We ran DFT (r2SCAN) on trigonal Sn₂YLaSb₂O₁₂ in No. 157 (biaxial ε∥ = +2.25%, (0001) plane) (remark: doubtful) and found that its harmonic mean of the directional hole effective masses is 3.361 m_e and its energy relative to the unstrained structure is 12.05 meV/atom.
When cubic MgUBa₂S₆ in No. 225 is calculated with DFT (r2SCAN), the harmonic mean of the directional hole effective masses is 0.671 m_e.
When rhombohedral Mg₇S₅Se₂ in No. 166 (biaxial ε∥ = -0.8%, (0001) plane) is calculated with mBJ, the harmonic mean of the directional hole effective masses is 0.607 m_e.
We ran WC on monoclinic InSc₂Y₂N₅ in No. 12 and found that its harmonic mean of the directional hole effective masses is 0.482 m_e.
We ran DFT (r2SCAN) on tetragonal CuAu₃S₂ in No. 141 and found that its harmonic mean of the directional hole effective masses is 0.187 m_e.
When Lu2S3 in R-3m (-1% biaxial strain in the (0001) plane) is calculated with MS1, the harmonic mean of the directional hole effective masses is 0.811 m_e.
We ran DFT-PBEsol on InGaS3 in P61 (+2% biaxial strain in the (0001) plane, other dimensions held) and found that its harmonic mean of the directional hole effective masses is 1.773 m_e, its energy relative to the unstrained structure is 2.931 meV/atom and its mean in-plane stress (negative in compression) is 1.159 GPa.
When triclinic C₁₀H₁₂O₈ in No. 2 (1.5 GPa) is calculated with HSE06+D3(BJ) (remark: doubtful), the harmonic mean of the directional hole effective masses is 4.871 m_e.
When C6Cl4O2 in P21/c is calculated with r2SCAN+rVV10 (remark: doubtful), the harmonic mean of the directional hole effective masses is 2.457 m_e.
We ran MS0 on Ba2N6IBr in Pm (remark: doubtful) and found that its harmonic mean of the directional hole effective masses is 1.181 m_e.
In the lab, HgSe (zinc blende, F-43m) at ambient pressure shows a hole mass of 0.78 m_e (single value). When cinnabar-type HgSe in No. 154 (2 GPa) is calculated with rev-vdW-DF2, the harmonic mean of the directional hole effective masses is 0.749 m_e.
We ran mBEEF on orthorhombic HfCa₂S₄ in No. 55 and found that its harmonic mean of the directional hole effective masses is 0.752 m_e.
When orthorhombic AuYOS in No. 67 (biaxial ε∥ = +1%, (001) plane) is calculated with DFT-PBEsol (remark: doubtful), the harmonic mean of the directional hole effective masses is 0.316 m_e.
When In2Te2ClBr in Cm is calculated with MS-PBEl, the harmonic mean of the directional hole effective masses is 0.997 m_e.
When rhombohedral Al₅Ga₂P₄As₃ in No. 160 (under biaxial strain of +1.5% in the (101̄0) plane, other dimensions fixed) is calculated with DFT (r2SCAN), the harmonic mean of the directional hole effective masses is 0.262 m_e, the energy relative to the unstrained structure is 5.878 meV/atom and the mean in-plane stress (negative in compression) is 2.892 GPa.
When orthorhombic AgS₂TaO₇ in No. 63 is calculated with rev-vdW-DF2, the harmonic mean of the directional hole effective masses is 3.653 m_e.
We ran rVV10 on triclinic C₈H₁₂N₄ in No. 2 (remark: doubtful) and found that its harmonic mean of the directional hole effective masses is 7.378 m_e.
We ran DFT (r2SCAN) on orthorhombic Ti₂BaO₅ in No. 62 (under biaxial strain of +1.5% in the (100) plane, other dimensions fixed) and found that its harmonic mean of the directional hole effective masses is 7.842 m_e, its energy relative to the unstrained structure is 5.163 meV/atom and its mean in-plane stress (negative in compression) is 4.320 GPa.
When monoclinic C₁₆F₈I₂ in No. 14 (6 GPa) is calculated with r2SCAN+D3(BJ)-ATM, the harmonic mean of the directional hole effective masses is 1.747 m_e.
We ran LAK on monoclinic Hf₂ZrPb₃O₉ in No. 8 (remark: doubtful) and found that its harmonic mean of the directional hole effective masses is 0.877 m_e.
When rhombohedral SrPbAsBr in No. 160 (constrained to the PbSrPBr lattice) is calculated with rev-vdW-DF2, the harmonic mean of the directional hole effective masses is 0.586 m_e and the median optical excitation energy is 3.822 eV.
We ran DFT (r2SCAN) on Mo4Te7Se in Cm (-2.4% biaxial strain in the (100) plane) and found that its harmonic mean of the directional hole effective masses is 0.842 m_e.
We ran HISS on monoclinic MnBa₂P₂O₈ in No. 12 (under biaxial strain of +1.6% in the (001) plane, other dimensions fixed) (remark: doubtful) and found that its harmonic mean of the directional hole effective masses is 1.730 m_e.
When monoclinic ZnHgCd₂S₄ in No. 6 (biaxial ε∥ = +1.5%, (001) plane) is calculated with DFT-PBEsol, the harmonic mean of the directional hole effective masses is 0.292 m_e, the energy relative to the unstrained structure is 2.691 meV/atom and the mean in-plane stress (negative in compression) is 1.335 GPa.
When RbMgAs in P4/nmm is calculated with PBEsol+D3(BJ), the harmonic mean of the directional hole effective masses is 0.574 m_e, the Voigt–Reuss–Hill shear modulus is 17.88 GPa, the E_VRH is 45.50 GPa, the elastic stiffness c11 is 75.12 GPa and the elastic stiffness c12 is 11.27 GPa.
When a sheet of GeBiSbSe₄ is calculated with optB88-vdW (remark: doubtful), the harmonic mean of the directional hole effective masses is 0.513 m_e.
When monoclinic C₁₆H₆Cl₂N₄ in No. 14 (1.5 GPa) is calculated with r2SCAN+D3(BJ), the harmonic mean of the directional hole effective masses is 2.396 m_e.
When tetragonal PbRb₂Br₂I₂ in No. 139 is calculated with DFT (r2SCAN), the harmonic mean of the directional hole effective masses is 0.361 m_e, the Voigt–Reuss–Hill shear modulus is 5.73 GPa, the E_VRH is 15.17 GPa, the elastic stiffness c11 is 37.06 GPa and the elastic stiffness c12 is 4.48 GPa.
When R-Nb2O5 in C2/m (+2% biaxial strain in the (010) plane) is calculated with TASK (remark: doubtful), the harmonic mean of the directional hole effective masses is 2.073 m_e.
When orthorhombic Al₃N₂P in No. 36 is calculated with DFT (r2SCAN) (remark: doubtful), the harmonic mean of the directional hole effective masses is 0.976 m_e.
When tetragonal Mg₄RbPAs₂ in No. 123 is calculated with DFT-PBEsol, the harmonic mean of the directional hole effective masses is 0.696 m_e, the Voigt–Reuss–Hill shear modulus is 17.25 GPa, the E_VRH is 43.25 GPa, the elastic stiffness c11 is 85.11 GPa and the elastic stiffness c12 is 14.66 GPa.
We ran TM on monoclinic Mg₂Hg₂S₃Te in No. 8 (remark: doubtful) and found that its harmonic mean of the directional hole effective masses is 0.252 m_e.